{"compound": "(V_N + F) near the interface of polar-oriented Al0.25Ga0.75N with overlying Si3N4", "system": "depth 1.4 Å in Al0.25Ga0.75N from interface 1 between metal-polar (0001) Al0.25Ga0.75N and Si3N4", "method": "r2SCAN", "remark": "one site in one model; a metastable level in HSE06; the same calculation in HSE06 missed its lab check", "ε(+2/+1) − E_VBM, Al0.25Ga0.75N [eV]": 2.53, "ε(+1/0) − E_VBM, Al0.25Ga0.75N [eV]": 1.90}
{"compound": "H interstitial at SiO2/polar Al0.25Ga0.75N interfaces", "system": "1.5 Å inside a-SiO2, from interface 1, the metal face (0001) of Al0.25Ga0.75N against SiO2, bonded to 1 O in the +1 charge state and to 1 Ga in the -1 state", "method": "r2SCAN", "remark": "one site in one model; a metastable level in HSE06; the H stays a proton, with its electrons on the stack's own atoms; the same calculation in HSE06 missed its lab check", "ε(+1/0) − E_VBM, Al0.25Ga0.75N [eV]": 2.78, "ε(0/-1) − E_VBM, Al0.25Ga0.75N [eV]": 1.02}
{"compound": "near-interface H interstitial at Al2O3 on Al0.25Ga0.75N(0001)", "system": "Ga-face (0001) Al0.25Ga0.75N against a-Al2O3, interface 1, 5.1 Å into the amorphous side, neighbours 1 O (charge +1) or 2 Al (charge -1)", "method": "TASK", "remark": "one site in one model; a metastable level in HSE06; the H stays a proton, with its electrons on the stack's own atoms; its depth differs with its charge; the same calculation in HSE06 missed its lab check", "ε(0/-1) − E_VBM, Al0.25Ga0.75N [eV]": 0.71}